First-principles data

At the DFT-PBEsol level, TiCoNiAl (F-43m) shows a lowest zone-centre optic mode frequency (negative when imaginary) of 156.8 cm^-1.
At the DFT-HSE06 level, AsF6NiRb (P3) (on the lattice of RbNiSbF6) shows a lowest zone-centre optic mode frequency (negative when imaginary) of 53.47 cm^-1.
According to PET-OMat-S (machine-learned potential), Nb3Pd2 (I4/mmm) has a lowest zone-centre optic mode frequency (negative when imaginary) of 75.66 cm^-1.
According to SevenNet-l3i5 (machine-learned potential), CuRh2Zn3 (Cmmm) has a lowest zone-centre optic mode frequency (negative when imaginary) of 82.89 cm^-1.
At the MACE-MPA-0 (machine-learned potential) level, copper aluminium ditelluride (R-3m) shows a lowest zone-centre optic mode frequency (negative when imaginary) of 39.88 cm^-1.
According to rev-vdW-DF2, K6O2S (P-31m) (at 6 GPa) has a lowest zone-centre optic mode frequency (negative when imaginary) of -120.8 cm^-1.
At the DFT-r2SCAN level, Ca2SSe2Sr (Immm) (-2.4% biaxial strain in the (001) plane) shows a lowest zone-centre optic mode frequency (negative when imaginary) of 113.7 cm^-1, a relative permittivity ε_r (electronic contribution, averaged over directions) of 4.886 and a polarization-averaged long-wavelength refractive index of 2.210.
According to DFT-r2SCAN, InGa4P2As3 (R3m) (at 1 GPa) has a lowest zone-centre optic mode frequency (negative when imaginary) of 43.28 cm^-1.
According to BEEF-vdW, gamma-TiAl (P4/mmm) (-2% uniaxial strain along [001]) has a lowest zone-centre optic mode frequency (negative when imaginary) of 274.5 cm^-1.
At the DFT-r2SCAN level, NbSiW (Pnma) (on the lattice of HfWSi) shows a lowest zone-centre optic mode frequency (negative when imaginary) of 87.00 cm^-1.
At the DFT-r2SCAN level, BeHg2Te4Zn (R3m) (-1.2% biaxial strain in the (10-10) plane) shows a lowest zone-centre optic mode frequency (negative when imaginary) of 15.08 cm^-1.
According to DFT (LDA), NiAs-type NbS (P63/mmc) has a lowest zone-centre optic mode frequency (negative when imaginary) of 158.3 cm^-1.
At the HISS level, F4FeLi (I-4) shows a lowest zone-centre optic mode frequency (negative when imaginary) of 19.81 cm^-1.
According to DFT-PBEsol, F3IPdRb2 (Amm2) has a lowest zone-centre optic mode frequency (negative when imaginary) of 37.35 cm^-1.
At the PET-OMAD-S (machine-learned potential) level, Lu4S2TeSeH4 (C2/m) shows a lowest zone-centre optic mode frequency (negative when imaginary) of 47.11 cm^-1.
At the DFT-HSE06 level, Br2HgI2Na2 (P1) shows a lowest zone-centre optic mode frequency (negative when imaginary) of 26.87 cm^-1.
According to DFT-PBEsol, Li2MgCdBiSb (Pmm2) has a lowest zone-centre optic mode frequency (negative when imaginary) of 44.72 cm^-1.
According to DFT-PBEsol, Br2Li4O (I4/mmm) (+2.25% uniaxial strain along [110], other dimensions held) has a lowest zone-centre optic mode frequency (negative when imaginary) of 80.46 cm^-1.
At the DFT-PBEsol level, Rb2S4SnTh (P2/m) shows a lowest zone-centre optic mode frequency (negative when imaginary) of 44.60 cm^-1, a relative permittivity ε_r (electronic contribution, averaged over directions) of 6.036 and a polarization-averaged long-wavelength refractive index of 2.457.
At the DFT-PBEsol level, AsNaSe2 (R-3m) shows a lowest zone-centre optic mode frequency (negative when imaginary) of 89.31 cm^-1, a relative permittivity ε_r (electronic contribution, averaged over directions) of 14.32, a κ_l,avg (300 K) of 1.795 W/m-K, a lattice thermal conductivity perpendicular to the c axis at 300 K of 2.113 W/m-K, a phonon thermal conductivity along the c-axis at 300 K of 1.161 W/m-K and a directionally averaged lattice thermal conductivity at 300 K without isotope scattering of 1.803 W/m-K.
According to DFT-HSE06, ilmenite-type calcium metastannate has a lowest zone-centre optic mode frequency (negative when imaginary) of 158.3 cm^-1.
At the DFT-PBEsol level, AgAuGa4In2La2 (C2) (+1.6% biaxial strain in the (001) plane, other dimensions held) shows a lowest zone-centre optic mode frequency (negative when imaginary) of 42.72 cm^-1.
According to rev-vdW-DF2, nitrogen monosulfide (P21/c) (at 3 GPa) (remark: doubtful: a label or description may not fit the structure that was computed) has a lowest zone-centre optic mode frequency (negative when imaginary) of 113.0 cm^-1.
According to r2SCAN+D3(BJ), AuCs3K2Sb2 (R-3m) (+2.4% biaxial strain in the (0001) plane) has a lowest zone-centre optic mode frequency (negative when imaginary) of 32.41 cm^-1, a relative permittivity ε_r (electronic contribution, averaged over directions) of 6.232 and a polarization-averaged long-wavelength refractive index of 2.496.
At the DFT-PBEsol level, In2IrZn (P63/mmc) shows a lowest zone-centre optic mode frequency (negative when imaginary) of 57.28 cm^-1.
At the DFT-PBEsol level, Fe4Ir (I4/m) shows a lowest zone-centre optic mode frequency (negative when imaginary) of 166.8 cm^-1.
According to PET-OMat-S (machine-learned potential), Co3Ga4Mn (P4/mmm) (+1% uniaxial strain along [001]) (remark: doubtful: it relaxed to a cell whose proportions differ from the given one's by over 8%) has a lowest zone-centre optic mode frequency (negative when imaginary) of 78.72 cm^-1.
According to DFT-HSE06, La2O3Y (P-3m1) (-2.4% biaxial strain in the (0001) plane) has a lowest zone-centre optic mode frequency (negative when imaginary) of 101.5 cm^-1.
At the PET-MAD-S 1.6 (machine-learned potential) level, aluminium orthovanadate (F-43m) shows a lowest zone-centre optic mode frequency (negative when imaginary) of -46.49 cm^-1.
According to DFT-HSE06, CaCu2Zn2 (I4/mmm) has a lowest zone-centre optic mode frequency (negative when imaginary) of 82.58 cm^-1.
According to PET-OMat-S (machine-learned potential), LaMoN3 (Ama2) has a lowest zone-centre optic mode frequency (negative when imaginary) of 27.99 cm^-1.
At the PET-MAD-S 1.6 (machine-learned potential) level, AlAs3Ga2InSb (Amm2) (+4.5% biaxial strain in the (001) plane, other dimensions held) shows a lowest zone-centre optic mode frequency (negative when imaginary) of 47.47 cm^-1.